Calculated properties

Q: What does r²SCAN give for PtAl3 (#63)?
A: The mean density of states in a window of roughly ±0.4 eV centred on EF is 0.254 states/eV per atom.

Task: estimate the HSE06 result for AgRh3NiPt4 (#42).
Answer: mean density of states in a window of roughly ±0.4 eV centred on EF 0.525 states/eV per atom, spin polarization P close to the Fermi level -42.54 % and largest local spin magnetic moment μ_spin 1.401 μB

Task: estimate the r²SCAN+SOC result for the (110) surface of Sc2RuPd (P4/mmm) (9.1 Å film).
Answer: work function Φ 3.99 eV

Task: estimate the r²SCAN+SOC result for the (11-20) surface of Cd5S3Te2 (R3m) (8.6 Å film) (remark: doubtful: it includes the strain energy of another functional's geometry).
Answer: surface energy γ 0.28 J/m^2